Simulation summary

When cobalt(II) titanate (R3̄, No. 148) is calculated with r²SCAN+rVV10, the theoretical minimum direct energy gap is 1.35 eV.
When Hf₂Ni₂Sn (P4₂/mnm, No. 136) is calculated with DFT-PBE, the magnetic moment per atom is 0.0 Bohr magnetons per atom.
We ran DFT-r2SCAN on BaAlGe (I4₁md, No. 109) and found that its E_f is -0.5 eV atom⁻¹.
We ran r²SCAN+rVV10 on Li₂CuSb (F4̄3m, No. 216) and found that its V/N is 15 Å³ per atom.